Computed values

crystal, system, theory, force pulling the WCl2 back (at 17.2 fs) [eV/Å], force pulling the WCl2 back (at 36.1 fs) [eV/Å], force pulling the WCl2 back (at 60.17 fs) [eV/Å], force pulling the WCl2 back (at 84.88 fs) [eV/Å], force pulling the WCl2 back (at 114.19 fs) [eV/Å], force pulling the WCl2 back (at 154.38 fs) [eV/Å]
Cl/W(110) at a coverage of 7.1 atoms/nm², "recoil ejection of WCl2 from the surface, WCl₂ kicked as a unit along the outward surface normal, shared ligands included, bound by 10 W-W and 4 Cl-W bonds, W 1.93 Å below the topmost atom, 0.85 nm² supercell, T = 0 K, one 11.87 eV recoil trajectory", r2SCAN molecular dynamics, 4.40, 4.58, 3.28, 2.96, 3.04, 2.04